First-principles data

* Na2HgF4(001) slab (C2/m), 15.3 Å thick layer: GGA-PBEsol E_vac − E_VBM 6.55 eV
* V11Co(001) slab (Immm), 6.1 Å thick layer: r²SCAN+rVV10 electronic DOS in a window of about ±0.2 eV centered on the Fermi energy 1.560 states/eV per atom
* V2RhPt3(110) slab (Pmm2), 8.7 Å thick layer: GGA-PBEsol E_vac − E_F 5.12 eV
* YIrSi3 (I4mm), As substituting for Si (5-fold site), 1 in 15: rMS-RPBEl (remark: doubtful: it includes the strain energy of another functional's geometry) substitution energy E_sub 0.11 eV
* CaLa4N4(100) slab (I4/m), 8.2 Å thick layer: r²SCAN specific surface energy 0.68 J/m²
* Au5In5Sn2Bi3 (R3m): PET-OMAD-S (machine-learned potential) elastic stiffness constant C44 10.99 GPa, VRH Poisson's ratio 0.433
* Mg2PbS3(11-20) slab (P-3m1), 5.7 Å thick layer: HISS calculated energy band gap 1.06 eV
* Ca6Pd5Ag (Cmmm), neutral Pd vacancy (site 3 of 3), 36-atom cell, from the pure elements: PET-OMat-S (machine-learned potential) ΔE_f 1.17 eV
* Cu2Sn3 (P63/mmc), (0001) surface, 6.3 Å film: BEEF-vdW calculated energy band gap 0.00 eV
* MgZn2Se2Te(100) slab (Imm2), 4.1 Å thick layer: HISS electron affinity (EA) 2.86 eV
* Pt2B (P63/mmc), Pb dopant on a Pt site, 1 out of 16: DFT-LDA electronic DOS in a window of about ±0.4 eV centered on the Fermi energy 0.418 states/eV per atom
* Zr5Fe4Rh(101) slab (P4/mmm), 9.3 Å thick layer: r²SCAN E_vac − E_F 3.86 eV
* CsNa2TaS4 (I-42m): B1WC calculated energy band gap 3.63 eV
* Ag3Sn (I4/mmm): MS0 electronic DOS in a window of about ±0.2 eV centered on the Fermi energy 0.277 states/eV per atom, average v_F 9.549 10⁵ m/s
* cubic perovskite monostrontium ruthenate: HSE calculated energy band gap 0.00 eV; vs measured: SrRuO3 (Pnma): band gap = 0 eV (a metal, no gap)
* Ta2V3Mo (R-3m), neutral N interstitial, 24 atoms/cell: AM05 electronic DOS in a window of about ±0.4 eV centered on the Fermi energy 0.612 states/eV per atom
* Ca2HgBr6 (C2/m), atomically thin sheet, 1-layer: r²SCAN+D3(BJ) m_h* (harmonic average over directions) 1.095 m₀
* orthorhombic CaVO3, Na dopant on a vanadium site, 1 out of 8: GGA-PBEsol (remark: doubtful: the cell isn't fully relaxed) substitution energy E_sub 3.09 eV
* AuSn2 (C2/c), (001) surface, 8.6 Å film: GGA-PBEsol specific surface energy 0.67 J/m²
* Sn3S4Se2 (C2/m), atomically thin sheet, 1-layer: rev-vdW-DF2 calculated energy band gap 0.89 eV
* Zr2TiNbN4(11-20) slab (P-6m2), 4.6 Å thick layer: r²SCAN E_vac − E_F 3.69 eV
* ScZrRuIr (Imm2): r²SCAN+SOC electronic DOS in a window of about ±0.4 eV centered on the Fermi energy 0.315 states/eV per atom
* spinel dimagnesium silicate, In dopant on a Mg site, 1 out of 16: r²SCAN+rVV10 total spin magnetic moment of the cell 0.989 Bohr magnetons, largest single-site spin moment (m_max) 0.220 Bohr magnetons
* MgHfIr2(110) slab (P4/mmm), 4.5 Å thick layer: r²SCAN+SOC (remark: doubtful: it includes the strain energy of another functional's geometry) specific surface energy 1.98 J/m²
* Ga5AlP3As3 (P3m1), Zn dopant on a Ga site (site 1 of 5), 1 out of 15: r²SCAN substitution energy E_sub 0.79 eV
* MoOI2Cl2 (P1): vdW-DF-C09 V/N 25.1 Å^3/atom
* FeCo2Pt5Ni2(110) slab (P4/mmm), 7.6 Å thick layer: GGA-PBEsol E_vac − E_F 5.26 eV
* Hf2ZnC(001) slab (Cmcm), 6.7 Å thick layer: HSE calculated energy band gap 0.00 eV
* CsCNSe(010) slab (Pnma), 6.3 Å thick layer: HSE12 electron affinity (EA) 1.11 eV
* Cd3S2Te (Fdd2): mBEEF (remark: doubtful: it includes the strain energy of another functional's geometry) formation energy from the elements -0.66 eV atom⁻¹
* MnZnCr4S8 (I-4m2), Sn dopant on a Cr site, 1 out of 8: PBEsol+U (remark: doubtful: the moment doesn't fit the electron count, so bands are partly filled on this k-mesh) total spin magnetic moment of the cell 11.11 Bohr magnetons, largest single-site spin moment (m_max) 4.464 Bohr magnetons
* body-centered cubic molybdenum, substitutional Sr atom, Sr doping level: 6.25%: r²SCAN electronic DOS in a window of about ±0.4 eV centered on the Fermi energy 0.610 states/eV per atom